Within DFT-r2SCAN, Cu12Ga5Al7S24 [P1, triclinic] is found to have a magnetic moment of 0.0 μB per atom.